Calculated properties

[rev-vdW-DF2] BH₃ adsorbed on the Ir (111) facet: shortest B-Ir distance (adsorbate B, surface Ir) = 2.12 Å, shortest H-Ir distance (adsorbate H, surface Ir) = 1.81 Å, longest B–H bond in the adsorbed species = 1.35 Å